First-principles data

Within LDA, a bilayer of H-MoSeTe (Te-Mo-Se from the bottom) on H-MoSeTe (Se-Mo-Te from the bottom) in AbA BcB stacking (sites lettered from the bottom, anions in capitals) (remark: not checked against measurements) is found to have an interlayer spacing between the facing atomic planes of 3.455 Å, an electrostatic potential step (vacuum above minus below) of -37.9 mV, an interlayer shear mode of rigid layers of 17.3 cm-1, an interlayer breathing mode of rigid layers of 25.5 cm-1, a splitting of the top two valence bands at K of 58 meV and a mean electrostatic potential at the upper layer's atoms minus the lower's of -32.4 mV.

Within rev-vdW-DF2, a bilayer of H-WSTe (S-W-Te from the bottom) on H-WSTe (Te-W-S from the bottom) in AbA BaB stacking (registry given bottom first, anions in caps) (remark: not checked against measurements; sensitive to the choice of valence shells) is found to have an interlayer spacing between the facing atomic planes of 3.028 Å.

Within LDA, a bilayer of α-In2Se3-type Al2Te3 (fourfold side down) on α-In2Se3-type Al2Te3 (fourfold side up) in AcBbA BaAcB stacking (registry given bottom first, anions in caps) (remark: not checked against measurements) is found to have an interlayer spacing between the facing atomic planes of 3.404 Å, an interlayer shear mode of rigid layers of 11.6 cm-1 and an interlayer breathing mode of rigid layers of 21.6 cm-1.

a bilayer of MoSSe (Se-Mo-S from the bottom) on MoSSe (S-Mo-Se from the bottom) in AbA BcB stacking (under a vertical pressure of 4 GPa, sites lettered from the bottom, anions in capitals) was studied in LDA (remark: not checked against measurements), where its interlayer spacing between the facing atomic planes equals 2.783 Å, its electrostatic potential step (vacuum above minus below) equals -93.3 mV, its interlayer shear mode of rigid layers equals 32.6 cm-1, its interlayer breathing mode of rigid layers equals 52.8 cm-1, its splitting of the top two valence bands at K equals 123 meV and its mean electrostatic potential at the upper layer's atoms minus the lower's equals -85.3 mV.